Simulation summary

When monoclinic Rb2ZnO2 (#14) is calculated with r²SCAN shifted to the HSE06 gap, the principal index of refraction at λ = 589 nm with vibration direction 52° from c is 1.76, the refractive index at 589 nm for light polarized along b is 1.77 and the principal refractive index at 589 nm (23° from a) is 1.81.
We ran r²SCAN+rVV10 on monoclinic LiCa2AcSe4 (#10) and found that its E_f is -2.1 eV/atom.
We ran DFT (r2SCAN) on Ba6PdAgAu2 (R3) and found that its elastic shear modulus is 8.5 GPa, its Young's modulus of elasticity is 22.1 GPa, its negative ratio of transverse to axial strain is 0.30, its theoretical density is 5.43 g/cc, its bulk modulus (K) is 18.7 GPa and its elastic anisotropy (universal index) is 0.24.
We ran hybrid DFT (HSE06) on trigonal YScCF2 (#156) and found that its calculated minimum direct band gap is 2.32 eV and its calculated fundamental gap including spin–orbit effects is 1.98 eV.
When Fe4CoIr7 (P-3m1) is calculated with hybrid DFT (HSE06), the calculated band gap is 0.0 eV.
We ran DFT (r2SCAN) on tetragonal Ti2Pt2GaBi (#122) and found that its Ti–Pt nearest-neighbor distance is 2.54 angstrom, its Pt–Ga nearest-neighbor distance is 2.60 angstrom and its Pt–Bi nearest-neighbor distance is 2.74 angstrom.
We ran DFT (r2SCAN) on rhombohedral Ba2LaSbO6 (#148) and found that its electron band mass is 0.73 mₑ.
When tetragonal MgPdAg2 (#123) is calculated with DFT (r2SCAN), the reflectivity (450 nm) is 48 %, the reflectivity (550 nm) is 66 %, the reflectivity (633 nm) is 78 % and the reflectivity (650 nm) is 79 %.
When tetragonal Ac4SiS3 (#139) is calculated with r²SCAN+rVV10, the abs. cross section per particle volume (small sphere in water, 400–700 nm) is 22 μm²/μm³ and the abs. cross section per particle volume (small sphere in water, 700–1350 nm) is 18 μm²/μm³.
When monoclinic Fe2AsTe3 (#6) is calculated with DFT (r2SCAN), the density of states at the Fermi level with spin-orbit coupling is 0.18 per eV per atom.
We ran r²SCAN shifted to the HSE06 gap on NaOCN (R3m) and found that its n(0) is 1.55, its high-frequency dielectric constant is 2.39, its refractive index n (λ = 589 nm) is 1.56, its birefringence Δn at long wavelengths is 0.430, its optical birefringence at 589 nm is 0.451 and its Abbe number is 52. Measurements on NaOCN (R3m) find a refractive index of 1.389 (F5_1 type, at 589 nm, in the basal plane).
When TlGa2Cl8 (C2/m) is calculated with r²SCAN+rVV10, the net magnetic moment μ is 0.0 μ_B/atom.
We ran DFT (r2SCAN) on CsLaP4O12 (P21) and found that its elastic stiffness constant C46 is 4.3 GPa.
When orthorhombic Y4PdC2 (#63) is calculated with DFT (r2SCAN), the net magnetic moment μ is 0.2 μ_B/atom.
When YHfCo2 (P4/mmm) is calculated with DFT (r2SCAN), the local magnetic moment on Y is -0.22 μ_B, the local magnetic moment on Hf is -0.27 μ_B and the local magnetic moment on Co is 1.30 μ_B.
When MnPd4Al3 (R-3m) is calculated with DFT (r2SCAN), the local magnetic moment on Mn is 4.12 μ_B.
When Sr2Ni(PO4)2 (P21/c) is calculated with r²SCAN+U, the net magnetic moment μ is 0.1 μ_B/atom.
We ran DFT (r2SCAN) on tetragonal In5GaBi (#123) and found that its magnitude of e²qQ/h at the Bi site is 15.6 MHz and its highest-frequency Bi NQR line is 2.59 MHz.
We ran DFT (r2SCAN) on tetragonal NdRh2Ge2 (#139) (remark: 4f levels left out) and found that its calculated band gap is 0.0 eV.
We ran DFT (r2SCAN) on hexagonal Y10PdAl3 (#194) and found that its local magnetic moment on Al is 0.04 μ_B.
When rhombohedral AcMg3Sb3 (#148) is calculated with r²SCAN+rVV10, the Mg–Sb nearest-neighbor distance is 2.85 angstrom and the Ac–Sb nearest-neighbor distance is 3.36 angstrom.
We ran hybrid DFT (HSE06) on LaOTeS2 (P4/nmm) and found that its calculated fundamental gap including spin–orbit effects is 0.00 eV.
We ran DFT (r2SCAN) on trigonal LaBiSnO6 (#163) and found that its hull distance is 36 meV atom⁻¹, its crystal binding energy relative to isolated atoms is 5.00 eV/atom, its theoretical density is 6.92 g/cc and its ΔEf with SOC is -1.998 eV/atom.
When monoclinic GdCl3·6H2O (#13) is calculated with r²SCAN+rVV10, the elastic shear modulus is 11.0 GPa, the Young's modulus of elasticity is 29.0 GPa, the negative ratio of transverse to axial strain is 0.32, the theoretical density is 2.58 g/cc, the bulk modulus (K) is 26.5 GPa and the elastic anisotropy (universal index) is 0.58. In experiments on GdCl3·6H2O (P2/c), the density is 2.424 g/cm³ (273 K).